Computed values

Crystal	Symmetry	System	Functional	Remark	Result	experimental value
short-circuited Ru(0001)/Pca2_1-Hf0.5Zr0.5O2(111)/Ru(0001) heterostructure	-	6 cation planes thick, ordered alloy, hcp Ru strained to fit the film, abrupt single-domain model, polarization counted from cubic fluorite, polarized from bottom to top, with one O vacancy just above cation plane 4 from the bottom (by its place in the cubic fluorite), on a site that is fourfold in the bulk, one per 45 Å², neutral cell, planes counted from the interface that the polarization points away from	r2SCAN+rVV10	not checked against measurements	average cation charge from Bader analysis in cation layer 1 2.57 e; average cation charge from Bader analysis in cation layer 2 2.67 e; average cation charge from Bader analysis in cation layer 3 2.67 e; average cation charge from Bader analysis in cation layer 4 2.46 e; average cation charge from Bader analysis in cation layer 5 2.61 e; average cation charge from Bader analysis in cation layer 6 2.51 e	-
RhAl	Pm-3m	Cl migration by the interstitial mechanism, at the highest saddle for diffusion in three dimensions, Cl next to 4 Al and 2 Rh	r2SCAN	-	vibrational quantum of Cl for the lower of two modes orthogonal to the reaction coordinate (rigid host) 47 meV; higher vibrational energy ħω of Cl perpendicular to the migration path (host atoms fixed) 61 meV	-
Ni3Si	Pm-3m	interstitial H, most stable site, H next to 6 Ni, H taken from H2 gas	PBEsol on rescaled r2SCAN geometries	not checked against measurements	solution energy without ZPE correction -0.32 eV; solution energy including r2SCAN zero-point energy -0.26 eV	-
the gas-phase reaction Ti(OEt)4 + H2S → Ti(OEt)3(SH) + EtOH	-	-	transition-state theory on PBE0-D3(BJ)	not checked against measurements; the saddle lies below the separated products; the barrier from the reactants' complex may be much higher	log10 k_eff (s⁻¹) per molecule at 100 Pa co-reactant pressure and 200 °C -0.7; log10 k_eff (s⁻¹) per molecule at 100 Pa co-reactant pressure and 300 °C -0.2; log10 k_eff (s⁻¹) per molecule at 100 Pa co-reactant pressure and 400 °C 0.1	-
amorphous In-Zn-O with In:Zn = 1:5	-	In atom (with a share of the trapped electrons; neighbours O at 2.09, 2.19 and 2.22 Å; nearest metal Zn at 2.75 Å; 2.31 Å from the defect) at interstitial H (charge -1; as a hydroxyl; nearest metals In at 2.3 Å, Zn at 2.4 Å, Zn at 2.5 Å, Zn at 2.5 Å and Zn at 2.6 Å)	HSE06 ΔSCF on r2SCAN geometries	not checked against measurements; a learned potential made the glass; metals trap two of the electrons, and in HSE06 such forms are almost never as stable as charge +1; without the cell's charged background, about 0.2 eV higher per unit of positive charge	In 3d XPS binding energy shift vs. the mean over In atoms in the defect-free film -0.28 eV	-
the reaction CH2C(O)CHO* → CH2C(O)CO* + H* on Cu(111)	-	-	optB88-vdW//rev-vdW-DF2	the same calculation in rev-vdW-DF2 missed its lab check	activation barrier relative to the adsorbed reactant 1.04 eV	-
amorphous In-Ga-Zn oxide (In:Ga:Zn = 2:1:1)	-	O atom (bonded to 4 In; 2.95 Å from the defect) at interstitial H (charge +1; as a hydroxyl; nearest metals In at 2.7 Å, In at 2.7 Å, In at 2.8 Å, In at 3.2 Å and Ga at 3.4 Å)	HSE06 on r2SCAN geometries	such values missed their lab check; a learned potential made the glass	oxygen-17 quadrupolar coupling C_Q -1.78 MHz	-
the gas-phase dissociative electron attachment e⁻ + TiCl(NH2) → TiCl⁻ + NH2	-	-	CCSD(T)//ωB97X-D3(BJ)	not checked against measurements	reaction threshold energy from thermochemistry at 0 K 2.91 eV	-
Si	-	Sn_Si–Fe_i center, charge +1, spin 3/2, about C2v symmetry	PBEsol on HSE06 geometries	-	total iron spin population 2.14 electrons; total silicon spin population 0.81 electrons; total tin spin population 0.05 electrons	-
the gas-phase reaction SbH3 + NH3 → SbH2(NH2) + H2	-	-	transition-state theory on ωB97M(2)//PBE0-D3(BJ)	not checked against measurements; the barrier from the reactants' complex may be much higher	log10 k_eff (s⁻¹) per molecule at 100 Pa co-reactant pressure and 200 °C -17.9; log10 k_eff (s⁻¹) per molecule at 100 Pa co-reactant pressure and 300 °C -14.1; log10 k_eff (s⁻¹) per molecule at 100 Pa co-reactant pressure and 400 °C -11.5	-
Al	Fm-3m	jump of one solute Cu atom into a neighboring Al vacancy, 2.83 Å jump with fractional vector 0, 0.5, 0.5	LAK + a wind-force scattering model	the same calculation in r2SCAN missed its lab check	electromigration wind-force coefficient K, Z*_wind × ρ, with j parallel to the jump vector (negative = force in the direction of electron flow) -88 μΩ-cm	-
cubic ordered Mg0.125Zn0.875Se	F-43m	point defect Zr_Mg, an ordered alloy	DD-RSH-CAM	less sure for a partly filled d or f shell	charge-state transition level (+2/+1) referenced to the VBM 1.73 eV; charge-state transition level (+2/+1) under the CBM 1.47 eV; charge-state transition level (+1/0) referenced to the VBM 2.70 eV; donor ionization energy (+1/0) 0.50 eV	-
pristine Si0.5Ge0.5(100) with tilted dimers in a p(2×2) arrangement	-	reaction GeCl4 → GeCl3* + Cl*, 1.22 nm² cell, gas at 10 Pa	transition-state theory on optB88-vdW//r2SCAN+rVV10	r2SCAN+rVV10 missed its lab check on sticking probabilities; a lower path may exist; one random arrangement of the alloy	Arrhenius activation energy referenced to the adsorbed state at 250 °C 0.20 eV; log10 of the forward rate constant from the adsorbed state (s⁻¹) at 250 °C 10.3; log10(k_rev/s⁻¹) at 250 °C -13.4; log10 of the reaction probability per surface collision at 250 °C -0.9	-
bare monoclinic-phase HfO2 (-111) substrate	-	C atom (bonded to O and 2 C) of intact adsorbed hexafluoroacetylacetone (enol), coverage 0.76 per nm²	HSE06 ΔSCF on r2SCAN+rVV10 geometries	its lab check passed, but had no case like this; at best metastable, as a reacted form is lower	BE(C 1s) relative to E_vac of the surface prior to adsorption (single-line experimental calibration) 292.40 eV	-
electron-attachment-induced cleavage of vapor-phase NiBr(NH2) into neutral Ni(NH2) and the atomic bromine anion	-	-	CCSD(T)//ωB97X-D3(BJ)	not checked against measurements; spin-contaminated	reaction threshold energy from thermochemistry at 0 K 0.36 eV	-
trigonal SrGa2H2	P-3m1	r2SCAN structure	r2SCAN	its Fermi surface is small, so slight doping could change this greatly	ballistic conductance per unit area across the (0001) plane 0.0374 ×10¹⁵ S/m²; ballistic conductance per unit area across the (10-10) plane 0.0440 ×10¹⁵ S/m²; ballistic conductance per unit area across the (11-20) plane 0.0437 ×10¹⁵ S/m²; ballistic conductance per unit area across the (10-11) plane 0.0415 ×10¹⁵ S/m²	-
HF2⁻-mediated Si–Ge bond scission in the SiGe model cluster SiH3-GeH3 in water	-	3 further explicit waters, etchant at 1 mol/L, associative path	DLPNO-CCSD(T)/CBS//B3LYP-D4 plus ωB97M-V/SMD solvation	this method missed its lab check; ωB97M-V's barriers for Ge and SiGe are far above those from measured etch rates	Gibbs free energy of activation ΔG‡ at 25 °C for the greatest climb from the reactants or any previously reached minimum 86.4 kJ/mol; log10(k_Eyring/s⁻¹) per bond at 25 °C with 1 mol/L etchant -2.3	-
a 2-atom Ir cluster on bare TiC(100)	-	lowest flat-lying form	r2SCAN+rVV10	-	shortest Ir-Ir distance in the cluster 2.69 Å; minimum distance to surface C atoms 1.91 Å; net Bader charge of the cluster -0.49 e; net spin magnetization of the cluster by Hirshfeld partitioning 0.0 μ_B; metal–support adhesion energy of the whole cluster, with the free cluster held in its adsorbed shape (positive if bound) 8.36 eV	-
p-OSG (SiCOH) with 2 CH3 per 3 Si (cell composition Si27C18O45H54)	-	reaction Si-CH3 + H2 → Si-H + CH4 of one molecule with one Si-CH3 bond, at one 1.84 Å bond picked as typical, with the attacked Si bonded to 3 O and 1 C, and the leaving C to 3 H and 1 Si at angles of 111°, 111° and 111° to the bond	r2SCAN+rVV10	the glass is a bond-switching model	calculated band gap Eg at Γ of the pristine host (no molecule present) 6.33 eV; calculated Γ-point band gap of the supercell in the pre-reaction complex 6.36 eV; calculated Γ-point band gap of the cell at the transition state 4.87 eV; calculated Eg (supercell, Γ, product state) 6.37 eV	-
amorphous In-Ga-O with In:Ga = 3:1	-	O atom (neighbours In at 2.14 Å (which has 6 O), In at 2.19 Å (6 O), In at 2.19 Å (6 O), In at 2.35 Å (6 O)), defect-free, quenched sample 4, 1 eV broadening, energy scale calibrated to ZnO's measured peak	r2SCAN with a full core hole	such values missed their lab check; a learned potential made the glass	X-ray absorption onset E_onset at the O K edge (0.25 Mb criterion) 531.66 eV; absorption-weighted mean photon energy ⟨E⟩ at the O K edge from 528 to 548 eV 538.08 eV; position of the 1st of 3 absorption peaks at the O K edge 533.5 eV; O K-edge photoabsorption peak location (no. 2 of 3) 536.3 eV; O K-edge XANES peak position (peak 3 of 3) 538.6 eV	-
tetragonal P42/nmc Hf0.5Zr0.5O2 co-doped with Al on 3.12% of cation sites and F on 1.56% of anion sites	-	stress-free, one quasi-random Zr16Hf15AlO63F cell	r2SCAN	the same calculation in r2SCAN+rVV10 missed its lab check; the tetragonal cell is distorted, and is tetragonal only on average; functionals disagree widely	mean static dielectric constant at fixed strain 34.3; minimum principal static dielectric constant (clamped, constant strain) 18.4; intermediate principal low-frequency dielectric constant at constant strain, ionic plus electronic 41.3; largest eigenvalue of the static dielectric tensor at fixed strain 43.2	-
amorphous Al2SiO5 network	-	one Ar atom, at one cell's bottleneck, in a ring of 4 Al, 2 Si and 6 O atoms, centred 1.96 Å from the nearest atom of the undisturbed glass, closest contact Ar to O 2.55 Å	PBE0-D3(BJ) on r2SCAN+rVV10 geometries	not checked against measurements; a learned potential made the glass; bonds of the glass change	permeation barrier (highest point on the lowest-barrier path through the glass, relative to the free gas) 2.69 eV; energy barrier for diffusion along the easiest path through the glass (highest point minus lowest-energy site) 2.34 eV	-
gas-phase reaction Hf(CH3O)3Cp + SiF(OH)(OSiH3)2 → Hf(OSiF(OSiH3)2)(CH3O)3 + CpH	-	second reactant: a molecular model of a silanol beside a fluoride; surface modeled: silica	ωB97X-D3(BJ)	-	molar reaction entropy ΔrS at T = 298 K and p = 1 bar -48.8 J/(mol K); zero-point vibrational energy contribution to the heat of reaction 2.2 kJ/mol	-
amorphous SiO2 with 4.1 OH per 100 Å² of surface	-	isopropoxodimethylaluminium adsorbed, 1.45 nm² cell	r2SCAN+rVV10	not checked against measurements; one patch of a glass that a learned potential made; the reference surface relaxed to a lower form; the slab has a lower form	molecular adsorption energy (negative if bound) -1.82 eV	-
amorphous phase of InGaZnO4 (3 K/ps quench)	-	O atom (bonded to 1 In, 1 Ga and 1 Zn; 3.98 Å from the defect) at interstitial H (charge +1; as a hydroxyl; nearest metals Zn at 2.4 Å, Zn at 2.4 Å, In at 2.6 Å, Zn at 2.7 Å and In at 2.9 Å)	r2SCAN	such values missed their lab check; a learned potential made the glass	oxygen-17 quadrupolar coupling C_Q 5.58 MHz; quadrupolar asymmetry parameter ηQ 0.57	-
wz-CoO(0001) with 5.7 bridging OH nm⁻², as a model of the native oxide on cobalt	-	reaction HfCl4 → HfCl3* + Cl*, 1.40 nm² cell	rev-vdW-DF2//r2SCAN+rVV10	r2SCAN+rVV10 missed its lab check on barriers; this method nearly closes the oxide's gap	transition-state energy relative to the separated reactants -2.34 eV	-
non-crystalline Si3N4 with 4.3 surface NH2 and 4.3 surface NH per square nanometer	-	reaction [C6H4N3]* + HfCp(NMe2)3 → NMe2* + [C6H4N3]Hf(C5H5)(NMe2)2 (HfCp(NMe2)3 = (cyclopentadienyl)tris(dimethylamido)hafnium) at a full inhibitor layer of benzotriazole (bound by benzotriazole + NH2* → C6H4N3* + NH3; 3.4 per nm²), 1.16 nm² cell, gas at 10 Pa	transition-state theory on optB88-vdW//r2SCAN+rVV10	not checked against measurements; from a constrained structure, not a true saddle; its edge-sharing tetrahedra may be unusually reactive; one patch of a glass that a learned potential made; the final products' energy is unknown; the slab has a lower form; with estimated vibrations	log10 of the net rate per site in s⁻¹ at 150 °C, ignoring competing reactions -52.2; log10 of the net rate per site in s⁻¹ at 250 °C, ignoring competing reactions -43.1; log10 of the net rate per site in s⁻¹ at 350 °C, ignoring competing reactions -36.8	-
perovskite-type SrTiO3 in which barium replaces 1 of the strontium atoms in 4 formula units	-	(111) film at 0% biaxial strain, space group Pm, pseudocubic axes a ≤ b ≤ c, single domain at 0 K and fixed strain	r2SCAN+rVV10 with its own Born charges and ε∞	this method missed its lab check; for one orientation of the dopants; the cell is polar, so this may be a frozen ferroelectric's response; omits the quantum motion that keeps real SrTiO3 non-polar	total (electronic + ionic) dielectric constant along a 254; static dielectric constant along b 160; static permittivity parallel to the c axis 160	-
AlF3/α-AlF3(01-12) with one AlF3 unit added	-	reaction Al(NMe3)* + NMe3(g) → Al(NMe3)2* at the added Al atom (originally bonded to 5 F), 1.92 nm² cell	RPBE//r2SCAN+rVV10	not checked against measurements; a state may be metastable	reaction energy of the ligand's uptake 0.31 eV	-
SiH3N(CH3)2/W(110) (clean surface)	-	coverage 0.88 per nm², intact	rev-vdW-DF2	-	shortest bond from adsorbate Si to surface W 2.56 Å	-
N vacancy in the interfacial region of pseudomorphic Al0.25Ga0.75N on GaN(0001)	-	3.6 Å into the GaN from interface 2, the N face, (000-1), of GaN against Al0.25Ga0.75N, at a site bonded to 4 Ga	HSE06	one site in one model; this method missed its lab check	vertical charge transition level above the GaN VBM (charge +1 → 0) 3.69 eV; structural relaxation energy after vertical charging, q = +1 to q = 0 0.61 eV; vertical charge transition level above the GaN VBM (charge 0 → +1) 2.25 eV; structural relaxation energy after vertical charging, q = 0 to q = +1 0.82 eV; configuration-coordinate difference ΔQ between the +1 and 0 charge states 3.2 amu^½ Å	-
ZnO	-	point defect P_O	r2SCAN with HSE06 band edges	the host's gap may be too narrow; this method missed its lab check	acceptor ionization energy (0/−1) 1.85 eV; charge-state transition level (0/−1) under the CBM 0.69 eV	ZnO (P63mc): defect level above the valence band 123 meV (for P, acceptor, photoluminescence), defect level above the valence band 130 meV (for P, acceptor, P on O site)